First-principles data

Within r2SCAN+rVV10, Ag7 Te4 [P1] is found to have a theoretical density of 8.21 g/cm³, a signed distance to the hull of all other phases (positive above) of 21 meV atom⁻¹, a cohesive energy per atom of 2.98 eV atom⁻¹ and a density of states at the Fermi energy of 0.39 per eV per atom.
Within r2SCAN, Co2 Ga4 Ni5 Sb4 [R-3m] is found to have a formation energy per atom of -0.24 eV atom⁻¹.
Within r2SCAN, B1 Cr2 O6 V1 [P-1] is found to have a bulk modulus B of 212 GPa.
As2 Ba1 Be2 [P-3m1] was studied in r2SCAN+rVV10, where its energy cost of the most favourable interchange of two atoms of different species equals 2.42 eV.
Within r2SCAN, Hf2 O6 Ti1 [C2/c] is found to have a V/N of 11.0 A^3/atom.
Hf4 Sc18 Zn41 [P3] was studied in r2SCAN, where its elastic shear modulus equals 57 GPa and its tensile modulus equals 142 GPa.
Pd6 Se1 [P4/mmm] was studied in r2SCAN, where its formation energy per atom equals -0.10 eV atom⁻¹.
A (013) slab of C2 Hf1 Ta2 [Fddd] was studied in r2SCAN, where its surface energy γ equals 2.15 J/m2.